O vacancy near the amorphous Al2O3/amorphous InGaZn4O7 interface, 1.4 Å into the amorphous InGaZn4O7 from interface 2, total charge 0, reaction: the O vacancy + H2 → 2 H on its cations by hybrid DFT (HSE06) (remark: one path at one site in one model; not checked against measurements) -> activation energy of the reverse reaction 1.29 eV
gamma-InSe in R3m, interstitial As by r²SCAN+rVV10 with HSE06 band edges (remark: a lower state may be missing) -> ZPL (h⁺ capture at q = -1) 0.81 eV, reorganization energy for hole capture by the q = -1 defect 0.29 eV, mean phonon energy ħω for hole capture at q = -1 13 meV, lower bound on the Huang–Rhys factor S for hole capture in charge state -1 21.8, classical activation barrier to radiationless hole capture at a centre of charge -1 0.23 eV, full width at half maximum of the emission band at 300 K for hole capture at charge -1 0.29 eV
HfO2(-111) (monoclinic phase, bare surface), ligand transfer O* + SOCl2 → O-SOCl* + Cl*, which hands Cl to a top Hf atom (originally bonded to 6 O), 1.31 nm² supercell by HSE06-D3(BJ)//r²SCAN+rVV10 (remark: not checked against measurements; a higher saddle may lie on the way; the ligand ends on another atom; the saddle covers only a later part of the step; the saddle covers only part of the step) -> E_a,rev 2.06 eV
La/Nb co-substituted Pca2₁ Hf0.5Zr0.5O2 (La on 12.5% of cation sites, Nb on 12.5% of cation sites), zero stress, one Hf12Zr12La4Nb4O64 special quasirandom structure (SQS) by DFT (PBEsol) (remark: not checked against measurements) -> orientationally averaged ε_∞ 5.51
alpha-quartz SiO2, (B(Si) + Na(i)) complex, charge 0, C1 symmetry, local vibrational mode: the highest of 3, mostly of atoms other than the defect's B, in a phonon gap by PBEsol at r²SCAN's lattice (remark: its lab check passed, but had no case like this) -> mode frequency (harmonic) 971 cm⁻¹
4H-SiC(0001) with one Si–OH bond at every outermost Si atom, band of the umbrella of CH3 bonded to Si (3 modes per cell) at the reacting site after the step O-H* + SiMe3(NMe2) → O-SiMe3* + HNMe2, 1.0 nm² surface cell by rev-vdW-DF2 (remark: not checked against measurements; an idealized termination; the product may have lower forms) -> IR intensity per cell with the field normal to the surface 26 km/mol
one Co atom on free-standing monolayer h-BN with a six-atom hole (one ring) whose 6 rim atoms each carry one H by RPBE on r²SCAN+rVV10 geometries (remark: the same calculation in r2SCAN+rVV10 missed its lab check) -> E_sheet + E_free atom − E_sheet+atom at the most stable site 0.27 eV, transition-state energy relative to the isolated atom, for passage through the sheet -0.14 eV, energy relative to an adatom on the pristine sheet at its deepest site -0.26 eV, energy at the top of the pass-through path measured from the adatom state on the pristine monolayer -0.14 eV
wurtzite-structure Al0.67Sc0.33N with 12.5% of its cation sites occupied by In, zero stress, one Al26Sc16In6N48 special quasirandom structure (SQS) by hybrid DFT (HSE06) -> open-circuit longitudinal sound velocity along the c axis 8.02 km/s
the reactant complex of the gas-phase ligand exchange WH2Cp2 + AlH3 → WH3Cp + AlH2Cp, singlet by PBE0-D3(BJ)//ωB97X-D3(BJ) (remark: not checked against measurements; strong spin-orbit coupling is left out) -> enthalpy relative to the separated reactants at 298 K -102.0 kJ mol⁻¹
amorphous SiCN:H with a hydrogen content of 39 at.% (simulation cell Si36N22C28H54), reaction Si-N + HBr → Si-Br + H-N of one molecule with one Si-N bond, one site selected as typical, initial bond length 1.77 Å, attacked Si linked to 1 N and 3 C, leaving-group N to 3 Si at 113° and 119° to the bond being broken by r²SCAN on r²SCAN+rVV10 geometries (remark: barely checked against measurements; the glass is a bond-switching model; probably about 0.2 eV too low, to judge by coupled cluster on molecules; the highest of 2 saddles; the molecule is no longer intact at the start) -> transition-state energy above the molecule's lowest state beside the bond 1.52 eV
decomposition of adsorbed CH3NH to adsorbed CH3 and adsorbed NH on Al/Rh-terminated RhAl(110) by rev-vdW-DF2 (remark: not checked against measurements) -> ΔE_rxn (species adsorbed separately) -0.11 eV
unimolecular gas-phase decomposition of Hf(GeH3)Cl3 to HfCl3 + GeH3 by B2GP-PLYP-D3(BJ)//ωB97X-D3(BJ) (remark: not checked against measurements) -> energy required to break the bond at T = 0 K 2.77 eV
the gas-phase reaction Co(Me-amd)2 → Co(CH3NC(CH3)N)(Me-amd) + CH3, Me-amd: N,N'-dimethylacetamidinate by a collision-limit estimate on r²SCAN-D4//PBE0-D3(BJ) with Lindemann falloff (remark: not checked against measurements; a ground state's spin is unsure) -> log10 of the upper-bound first-order rate constant (s⁻¹) at 300 °C under 100 Pa of N2 -4.3
gas-phase I/N(CH3)2 exchange between TiI4 and Al(N(CH3)2)3 yielding Ti(N(CH3)2)I3 and Al(N(CH3)2)2I by ωB97M-V//ωB97X-D3(BJ) (remark: not checked against measurements; part of the path wasn't followed, so the barrier may be higher) -> enthalpy of the singlet transition state relative to the separated reactants at 298 K -16.2 kJ mol⁻¹
Ga in place of one Si atom in the top plane of the Ni/Si-terminated NiSi(111) surface, axes b < a < c by rev-vdW-DF2 (remark: this method missed its lab check on pure metals) -> energy change on replacing one silicon atom with gallium drawn from gaseous GaH3 less 3/2 H2, the removed atom going to solid silicon -1.61 eV, energy of the impurity at this site relative to the same kind of site 4.9 Å deep (negative means more stable here) -0.38 eV
layer of N adatoms on the (111) surface of Mo, supercell area of 1.2 nm² by r²SCAN+rVV10//rev-vdW-DF2 (remark: the surface itself rearranges; at best metastable in rev-vdW-DF2) -> integral formation energy per adsorbate at 18.3 nm⁻², referred to gaseous N2 -0.96 eV
Al-terminated L12 Al3Sc(100) under a thin melt-quenched Al2O3 layer, layer coverage 49 nm⁻², mean over 2 configurations, surface supercell area 134 Å² by DFT (r2SCAN) (remark: a learned potential made the layer) -> mean adsorbate–surface bond length d(Al–Al) 2.71 Å, d(Al–O), mean over bonds between added atoms and substrate 1.85 Å, d(Sc–O), mean over bonds between added atoms and substrate 2.29 Å
dissociation step *CHC → *CH + *C on the (110) facet of CoSi2 terminated by both Co and Si by rev-vdW-DF2 (remark: this method missed its lab check) -> activation energy from the adsorbed reactant 1.70 eV
clean (100) surface of TiN, reaction AlMe2(OiPr) → C5H12AlO* + H* (by C-H scission, on the surface's metal atoms; AlMe2(OiPr) = isopropoxodimethylaluminium), surface cell area 1.16 nm² by optB88-vdW//r²SCAN+rVV10 (remark: r2SCAN+rVV10 missed its lab check on barriers) -> activation barrier from the adsorbed state 1.93 eV, TS energy relative to separated reactants -0.72 eV
an isolated pair of neutral Ge and Se atoms, lowest electronic state found, head-on collision, by centre-of-mass energy by scalar-relativistic LDA (remark: not checked against measurements) -> distance of closest approach at 1 eV 1.602 Å, distance of closest approach at 3 eV 1.557 Å, distance of closest approach at 10 eV 1.446 Å, distance of closest approach at 30 eV 1.271 Å, distance of closest approach at 100 eV 1.024 Å, distance of closest approach at 300 eV 0.806 Å
amorphous InGaZnO4, O atom (bonded to 1 Ga and 2 Zn; to 1 Ga and 3 Zn without the defect; 3.87 Å from the defect) at an O vacancy (charge 0; the missing O was bonded to 1 In, 1 Ga and 2 Zn; nearest metals Ga at 1.7 Å, Zn at 1.8 Å, Zn at 2.3 Å, In at 2.4 Å and Zn at 3.2 Å) by LAK on r²SCAN geometries (remark: such values missed their lab check; a learned potential made the glass) -> ¹⁷O quadrupolar coupling constant C_Q 5.10 MHz
AlN in P63mc, ordered alloy with Ga on 1 of 8 Al sites, wurtzite structure, neutral Al7GaN8 cell of symmetry P3m1, in tension along [0001], other stresses relaxed by DFT (r2SCAN) -> ΔV/V_0 at 1% tensile strain 0.6 %, ΔV/V_0 at 2.5% tensile strain 1.6 %, ΔV/V_0 at 5% tensile strain 3.4 %, ΔV/V_0 at 7.5% tensile strain 5.3 %, ΔV/V_0 at 10% tensile strain 7.4 %, ΔV/V_0 at 12.5% tensile strain 9.6 %
NH3 adsorbed on bare WC(0001), ending in W, coverage 1.14 per nm², intact by r²SCAN+rVV10 -> shortest N-W bond length between adsorbate and surface 2.28 Å, largest change in N-H bond length on adsorption 0.003 Å
RuO(acac)* → RuO* + acac* on Ru(10-15), acac: acetylacetonate by harmonic transition-state theory on optB88-vdW//rev-vdW-DF2 (remark: the same calculation in rev-vdW-DF2 missed its lab check on barriers) -> base-10 logarithm of the forward reaction rate constant in s⁻¹ at 200 °C 4.2, base-10 logarithm of the forward reaction rate constant in s⁻¹ at 300 °C 5.8, base-10 logarithm of the forward reaction rate constant in s⁻¹ at 400 °C 7.0, 300 °C reverse rate constant per site at unit coverages, log10(k/s⁻¹) 3.3
vacuum-separated ZrO2 (111) slab containing 5 cation layers and constructed from the monoclinic structure (space group P21/c), in-plane lattice constants optimized, areas taken before relaxation, unpassivated by LDA on r²SCAN+rVV10 geometries (remark: not checked against measurements) -> E_surf (mean of both faces) 1.41 J/m2, energy with respect to the bulk monoclinic (P21/c) phase 434.7 meV per cation, abs. face-to-face vacuum-level offset 0.00 eV
electron-impact fragmentation of VO2F gas into the cation VO2⁺ and the atomic anion F⁻ by ωB97M-V//ωB97X-D3(BJ) (remark: not checked against measurements) -> E_th (thermochemical, 0 K) 10.96 eV
Si dangling bond bonded to two C atoms and one N atom near the interface between nitrided SiO$_{2}$ and 4H-SiC(11$\bar{2}$0), 0.6 Å into the 4H-SiC from interface 1, total charge 0, reaction: Si• + H2 → Si-H + H by DFT (r2SCAN) (remark: one path at one site in one model; a doubtful saddle; no saddle lies above both ends; the same calculation in HSE06 missed its lab check) -> forward activation energy 0.55 eV, activation energy of the reverse reaction 0.00 eV
amorphous phase of In-Ga-Zn-O with 5:1:3 cation stoichiometry, O atom (bonded to 1 In, 1 Ga and 2 Zn; 3.16 Å from the defect) at interstitial H (charge -1; as a hydroxyl; nearest metals Zn at 2.7 Å, In at 2.8 Å, In at 2.8 Å, In at 2.8 Å and Zn at 2.9 Å) by DFT (r2SCAN) (remark: not checked against measurements; a learned potential made the glass; it may ionize in a larger cell; metals trap two of the electrons, and in HSE06 such forms are almost never as stable as charge +1; includes a lasting rearrangement of the glass; without the cell's charged background, about 0.2 eV higher per unit of positive charge; with the core hole its sign may differ) -> O 1s binding energy shift without final-state effects, relative to the O average in the defect-free film 0.54 eV, initial-state chemical shift of the O 1s XPS binding energy from the same atom's defect-free value 0.37 eV
first transition state in the aqueous cleavage of the Si-Si bond of SiH2(OH)-SiH(SiH3)2 (a cluster model of silicon) by HF2⁻, 3 further explicit waters, etchant at 1 mol/L, associative path; at this point: Si-F forms by ωB97M-V/SMD//B3LYP-D4 -> Wiberg bond order between the central Si and the leaving Si 0.95, IAO-derived charge of the silicon center 0.90 e, IAO charge q(Si) of the leaving atom -0.01 e, Si-F WBO (bond being formed) 0.12
fluorinated wz-ZnO(10-10) (11.9 F/nm²) with adsorbed HfCl4, intact molecule, surface coverage 0.75 nm^-2 by RPBE-D3//r²SCAN+rVV10 (remark: not checked against measurements; the surface is metastable, as it has a lower form; at best metastable, as a reacted form is lower in r2SCAN+rVV10; a bond of the surface opens) -> adsorption energy (negative if bound) -0.88 eV
wurtzite-type AlN with Y substituting 8.33% of the cations in c-axis-oriented columns, Al44Y4N48 supercell, cell shape and volume relaxed to zero stress by DFT-LDA (remark: the same calculation in r2SCAN+rVV10 missed its lab check) -> kt² 8.4 %
gas-phase dipolar dissociation e⁻ + BiCl → Bi⁺ + Cl⁻ + e⁻ by PBE0-D3(BJ)//ωB97X-D3(BJ) (remark: not checked against measurements; an atom's spin-orbit lowering may be too small) -> E_th (thermochemical, 0 K) 6.98 eV